Simulation summary

## monoclinic ZrO2 [P2_1/c, #14], nickel substitutional on zirconium (Ni_{Zr}), charge +1, spin 1/2, about C1 symmetry, nucleus: Zr with 7 O at 2.03 to 2.47 Å, 2.47 Å from the atom with the most spin
PBEsol on HSE06 geometries results
remark: not checked against measurements; a lower, rearranged state exists
⁹¹Zr nuclear quadrupole coupling constant (NQCC): -46.9 MHz